Computed values

ordered AlAs0.25Sb0.75 in Cmmm, No. 65 was studied in DFT (r2SCAN), where its length of lattice vector a equals 6.958 Å, its b lattice parameter equals 13.92 Å, its cell length c equals 3.454 Å, its volumetric mass density equals 5.442 g/cm³ and its average nearest-neighbor distance equals 2.883 Å.
Within PBE+U, Sr4Co6O13 in Fmm2, No. 42 is found to have a length of lattice vector a of 13.06 Å, a b lattice parameter of 13.10 Å and a cell length c of 9.278 Å.
Na3V6N11 in P4bm, No. 100 (P = 2.5 GPa) was studied in DFT (PBEsol), where its length of lattice vector a equals 10.34 Å, its cell length c equals 4.930 Å, its volumetric mass density equals 3.329 g/cm³, its average nearest-neighbor distance equals 1.897 Å, its shortest Na–X distance (X in the first shell) equals 2.614 Å and its distance from sodium to the furthest atom in its first coordination sphere equals 3.236 Å.
Within rev-vdW-DF2, ordered Sn0.5Ge0.5S0.5Se0.5 in P21/m, No. 11 is found to have a length of lattice vector a of 4.288 Å, a b lattice parameter of 3.984 Å, a cell length c of 11.29 Å, a volumetric mass density of 5.209 g/cm³, an average nearest-neighbor distance of 2.561 Å and an angle between the a and c axes of the conventional cell of 91.17 °.
As measured, LiOH (P4/nmm) has a = 3.55, c = 4.35 Å (tetragonal) and a density of 1.46 g/cm³. LiOH in P4/nmm was studied in r²SCAN+D3(BJ), where its length of lattice vector a equals 3.476 Å, its volumetric mass density equals 1.619 g/cm³, its average nearest-neighbor distance equals 1.286 Å, its shortest Li–X distance (X in the first shell) equals 1.932 Å and its distance from lithium to the furthest atom in its first coordination sphere equals 1.932 Å.
Within DFT (PBE), Pb2CGe in P63mc, No. 186 (uniaxial strain ε = +2.4% along [1-100]) is found to have a length of lattice vector a of 4.174 Å, a cell length c of 14.11 Å, a volumetric mass density of 7.920 g/cm³, an average nearest-neighbor distance of 2.462 Å, a shortest C–X distance (X in the first shell) of 2.342 Å and a distance from carbon to the furthest atom in its first coordination sphere of 2.496 Å.
Ti3PtSi4 in Pm (+1.6% biaxial strain in the (001) plane) was studied in DFT (PBEsol), where its length of lattice vector a equals 5.006 Å, its b lattice parameter equals 3.777 Å, its cell length c equals 6.209 Å, its volumetric mass density equals 6.384 g/cm³, its average nearest-neighbor distance equals 2.491 Å and its shortest Si–X distance (X in the first shell) equals 2.458 Å.
Within DFT (PBEsol), Cd2ZnS2Se in Imm2, No. 44 (uniaxial strain ε = -2.4% along [010]) is found to have a length of lattice vector a of 4.069 Å, a b lattice parameter of 11.87 Å, a cell length c of 5.890 Å, a volumetric mass density of 5.061 g/cm³, an average nearest-neighbor distance of 2.403 Å and a shortest Zn–X distance (X in the first shell) of 2.308 Å.
Within DFT (PBE), BeHg2Zn2Te5 in R3m is found to have a length of lattice vector a of 4.425 Å, a cell length c of 54.86 Å, a volumetric mass density of 6.313 g/cm³ and an average nearest-neighbor distance of 2.670 Å.
As measured, V3Ge (Pm-3n) has a = 4.783 Å (Cr3Si type). Within DFT (PBE), A15 V3Ge in Pm-3n is found to have a length of lattice vector a of 4.764 Å, a volumetric mass density of 6.923 g/cm³, an average nearest-neighbor distance of 2.453 Å, a shortest Ge–X distance (X in the first shell) of 2.663 Å and a distance from germanium to the furthest atom in its first coordination sphere of 2.663 Å.
Within DFT (PBEsol), CdSnH3F3 in Pmmm, No. 47 is found to have a length of lattice vector a of 3.709 Å, a b lattice parameter of 4.086 Å, a cell length c of 8.822 Å, a volumetric mass density of 3.616 g/cm³ and an average nearest-neighbor distance of 1.940 Å.
Within DFT (PBEsol), ordered Hf0.25Zr0.75O2 in I-42m, No. 121 (uniaxial strain ε = -2% along [110]) is found to have a length of lattice vector a of 5.043 Å, a cell length c of 10.36 Å, a volumetric mass density of 7.317 g/cm³, an average nearest-neighbor distance of 2.063 Å, a shortest O–X distance (X in the first shell) of 2.052 Å and a distance from oxygen to the furthest atom in its first coordination sphere of 2.086 Å.
Within DFT (LDA), Hf4Ta in P-3m1, No. 164 (P = 0.5 GPa) is found to have a length of lattice vector a of 3.057 Å, a cell length c of 24.77 Å, a volumetric mass density of 14.83 g/cm³, an average nearest-neighbor distance of 3.018 Å and an average distance from the Ta site to its 12 nearest neighbors of 3.008 Å.
Pb2ZrSnO6 in Cm, No. 8 was studied in DFT (r2SCAN), where its length of lattice vector a equals 8.300 Å, its b lattice parameter equals 8.229 Å, its cell length c equals 4.172 Å, its volumetric mass density equals 8.397 g/cm³, its average nearest-neighbor distance equals 2.108 Å and its angle between the a and c axes of the conventional cell equals 90.85 °.
ordered Cd0.5Zn0.5Te in R3m, No. 160 ((0001)-plane biaxial strain: -1.5%) was studied in DFT (PBEsol), where its length of lattice vector a equals 4.354 Å, its cell length c equals 22.04 Å, its volumetric mass density equals 5.960 g/cm³, its average nearest-neighbor distance equals 2.658 Å, its shortest Zn–X distance (X in the first shell) equals 2.617 Å and its distance from zinc to the furthest atom in its first coordination sphere equals 2.648 Å.
In experiments on Mg2TiO4 (Fd-3m) at ambient pressure, the density is 3.53 g/cm³ (298 K). In experiments on Mg2TiO4 (spinel, Fd-3m) at ambient pressure, a = 8.41 Å. normal spinel Mg2TiO4 (P = 7.5 GPa) was studied in DFT (PBEsol), where its length of lattice vector a equals 8.261 Å, its volumetric mass density equals 3.782 g/cm³, its average nearest-neighbor distance equals 1.885 Å, its shortest O–X distance (X in the first shell) equals 1.821 Å, its distance from oxygen to the furthest atom in its first coordination sphere equals 1.821 Å and its volumetric change equals -4.191 %.